Computed values

[PBEsol] MnCo2Zn [Fm-3m]: lowest zone-center optical phonon frequency (negative if imaginary) = 228.3 cm⁻¹
[PET-OMAD-S (machine-learned potential)] elpasolite Cs2LiLaI6: lowest zone-center optical phonon frequency (negative if imaginary) = -74.97 cm⁻¹